Crystal & Case & Functional & Remark & Result \\
\hline
amorphous InGaZnO4 film surface with an areal OH density of 6.9/nm² & MoO2Cl2 adsorbed on a full inhibitor layer of butanethiol (bound by BuSH + OH* → C4H9S* + H2O; 5.2 per nm²), in-plane cell area 1.16 nm² & transition-state theory on HSE06-D3(BJ)//r²SCAN+rVV10 & not checked against measurements; one patch of a glass that a learned potential made; the slab has a lower form; with estimated vibrations & log10 k_des (k_des in s⁻¹) for desorption of the intact molecule at 250 °C 12.9 \\
trimethylsilylated α-cristobalite SiO2(101) (2.4 OSiMe3/nm², 2.4 OH/nm²) & O atom (in OH; bonded to H, and to C of the surface; accepting an H bond from O, donating an H bond to O) of reacted H2O2 (split into CH4O (with CH3 from the slab, with no bond to the surface) and OH (on Si)), adsorbate coverage of 0.61 per nm² & r²SCAN ΔSCF on r²SCAN+rVV10 geometries & not checked against measurements; one of several forms of this termination; other products may be lower & O 1s binding energy shift relative to the O atom bonded to H and O in gas-phase H2O2 -3.28 eV; initial-state part of the O 1s shift (relative to O bonded to H and O in gaseous H2O2) -1.78 eV; final-state (screening) part of the O 1s shift (relative to O bonded to H and O in gaseous H2O2) -1.50 eV \\